DFT results

Pca2_1 HfO2(001) ferroelectric capacitor with IrAl(110) top and bottom electrodes in short circuit, 8 cation planes thick, CsCl-type IrAl strained to fit the film, abrupt single-domain model, polarization counted from cubic fluorite, polarized from bottom to top, with one O moved from the film's outermost layer into the electrode at the bottom interface, one per 79 Å², neutral cell, planes counted from the interface that the polarization points away from by r2SCAN+rVV10 (remark: not checked against measurements) => defect-induced band shift relative to the Fermi level in cation plane 1 -0.15 eV, defect-induced band shift relative to the Fermi level in cation plane 2 -0.15 eV, defect-induced band shift relative to the Fermi level in cation plane 3 -0.11 eV, defect-induced band shift relative to the Fermi level in cation plane 4 -0.08 eV, defect-induced band shift relative to the Fermi level in cation plane 5 -0.06 eV, defect-induced band shift relative to the Fermi level in cation plane 6 -0.03 eV
wurtzite-type Al0.67Sc0.33N(0001) capacitor with Ti-terminated TiN(111) electrodes at zero bias, 8 cation planes thick, ordered alloy with zigzag chains of the rarer cation, rock-salt TiN strained to fit the film, abrupt single-domain model, polarized from bottom to top, with one added H atom in the layer of cation plane 3 from the bottom, one per 55 Å², neutral cell, planes counted from the interface that the polarization points away from by r2SCAN+rVV10 (remark: not checked against measurements; the electrode is strained by up to 5.6%) => defect-induced band shift relative to the Fermi level in cation plane 1 -0.11 eV, defect-induced band shift relative to the Fermi level in cation plane 2 -0.48 eV, defect-induced band shift relative to the Fermi level in cation plane 3 -0.86 eV, defect-induced band shift relative to the Fermi level in cation plane 4 -0.59 eV, defect-induced band shift relative to the Fermi level in cation plane 5 -0.46 eV, defect-induced band shift relative to the Fermi level in cation plane 6 -0.33 eV
ferroelectric orthorhombic (Pca2_1) Hf0.5Zr0.5O2(111) sandwiched between short-circuited Ir(111) electrodes, 6 cation planes thick, ordered alloy, fcc Ir strained to fit the film, abrupt single-domain model, polarization counted from cubic fluorite, polarized from bottom to top, with one O vacancy just under cation plane 6 from the bottom (by its place in the cubic fluorite), on a site that is fourfold in the bulk, one per 45 Å², neutral cell, planes counted from the interface that the polarization points away from by r2SCAN+rVV10 (remark: not checked against measurements) => defect-induced band shift relative to the Fermi level in cation plane 1 -0.11 eV, defect-induced band shift relative to the Fermi level in cation plane 2 -0.26 eV, defect-induced band shift relative to the Fermi level in cation plane 3 -0.44 eV, defect-induced band shift relative to the Fermi level in cation plane 4 -0.61 eV, defect-induced band shift relative to the Fermi level in cation plane 5 -0.68 eV, defect-induced band shift relative to the Fermi level in cation plane 6 -0.26 eV
a shorted capacitor of polar (Pca21) Hf0.5Zr0.5O2 (001) between Nb-ended NbN(111) electrodes, 8 cation planes thick, ordered alloy, rock-salt NbN strained to fit the film, abrupt single-domain model, polarization counted from cubic fluorite, polarized from bottom to top, with one O moved from the film's outermost layer into the electrode at the top interface, one per 79 Å², neutral cell, planes counted from the interface that the polarization points away from by r2SCAN+rVV10 (remark: not checked against measurements; an electrode reconstructed) => defect-induced band shift relative to the Fermi level in cation plane 1 0.03 eV, defect-induced band shift relative to the Fermi level in cation plane 2 0.07 eV, defect-induced band shift relative to the Fermi level in cation plane 3 0.11 eV, defect-induced band shift relative to the Fermi level in cation plane 4 0.15 eV, defect-induced band shift relative to the Fermi level in cation plane 5 0.20 eV, defect-induced band shift relative to the Fermi level in cation plane 6 0.26 eV